* Al3Ca2GaNi4 (No. 21): HSE06 (remark: doubtful: it includes the strain energy of another functional's geometry) energy of formation -0.4 eV per atom
* O8TiV3 (No. 21): AM05 (remark: doubtful: it includes the strain energy of another functional's geometry) energy of formation -2.6 eV per atom
* Ba2CaCdSe8Ti2 (No. 6): PET-OMat-S+D3(BJ) (machine-learned potential) energy of formation -1.4 eV per atom
* La2Sn2Sr (No. 127): LDA (remark: doubtful: it includes the strain energy of another functional's geometry) energy of formation -0.7 eV per atom
* Ba2O3Sr2 (No. 35): r2SCAN energy of formation -2.3 eV per atom
* Al4S2Se3 (No. 12): MACE-MPA-0 (machine-learned potential) energy of formation -0.7 eV per atom
* MoReS4 (No. 59): rev-vdW-DF2 energy of formation -0.7 eV per atom
* Al6ScZr (No. 225): PBEsol energy of formation -0.5 eV per atom
* Ag6P2TeS7 (Pm): PBEsol energy of formation -0.1 eV per atom
* La4P4S3Se (No. 31): HSE06 energy of formation -1.8 eV per atom
* CdHgSeTe (No. 8): r2SCAN+D4 energy of formation -0.4 eV per atom
* MoNbTa7 (No. 44): SevenNet-l3i5 (machine-learned potential) energy of formation 0.0 eV per atom
* AlIrO4 (No. 65): LDA (remark: doubtful: it includes the strain energy of another functional's geometry) energy of formation -2.1 eV per atom
* RbLi2AsCl6 (R-3): PBEsol energy of formation -1.5 eV per atom
* O4TaW (No. 8), two-dimensional crystal, 1 layer: optB88-vdW (remark: doubtful: it includes the strain energy of another functional's geometry) energy of formation -2.3 eV per atom
* GaIrSc (No. 62): LDA (remark: doubtful: it includes the strain energy of another functional's geometry) energy of formation -0.9 eV per atom
* AlTaTiW (No. 216): PET-OMat-S (machine-learned potential) energy of formation -0.2 eV per atom
* MgYPdAg (F-43m): HSE06 (remark: doubtful: it includes the strain energy of another functional's geometry) energy of formation -0.6 eV per atom
* Pb5SeSnTe5 (No. 6): HSE06 energy of formation -0.5 eV per atom
* AuBr5CuIRb2 (No. 42): TPSS (remark: doubtful: it includes the strain energy of another functional's geometry) energy of formation -0.9 eV per atom
* AuBi2Sn (No. 59): r2SCAN energy of formation 0.0 eV per atom
* CdGeIn2N4 (No. 121): LDA (remark: doubtful: it includes the strain energy of another functional's geometry) energy of formation -0.2 eV per atom
* TiSn2Pt2Se10 (C2/m), sheet, 1 layer: r2SCAN+D3(BJ) energy of formation -0.5 eV per atom
* La3Zn2 (No. 139): PBEsol energy of formation -0.2 eV per atom
* Ca2Ga3Ni2 (No. 12): PBEsol energy of formation -0.5 eV per atom
* Co5V4 (No. 139): SevenNet-0 (machine-learned potential) energy of formation -0.2 eV per atom
* Hf2MgN5Zr2 (No. 8): r2SCAN energy of formation -1.9 eV per atom
* Ba6Pt2Au (P-31m): WC (remark: doubtful: it includes the strain energy of another functional's geometry) energy of formation -0.5 eV per atom
* Cu2GaZr (No. 225): r2SCAN+SOC energy of formation -0.3 eV per atom
* RuW8 (No. 139): SCAN+rVV10 (remark: doubtful: it includes the strain energy of another functional's geometry) energy of formation 0.1 eV per atom
* Ga3Pd (No. 63): r2SCAN+SOC (remark: doubtful: it includes the strain energy of another functional's geometry) energy of formation -0.3 eV per atom
* CoPbSn (No. 127): PBEsol energy of formation 0.1 eV per atom